Calculations on atomic H coadsorbed with 2.9 preadsorbed PF3 per nm² on Ir(111) (supercell area of 1.03 nm²) with rev-vdW-DF2 yield a shortest H–Ir bond length between adsorbate and surface of 1.60 Å.